Computed values

B2GP-PLYP-D3(BJ)//ωB97X-D3(BJ) run on gas-phase dissociative electron attachment e⁻ + MgCp(SiMe3) → Mg(SiMe3)⁻ + Cp (remark: not checked against measurements) finished: thermochemical threshold energy at 0 K = 2.79 eV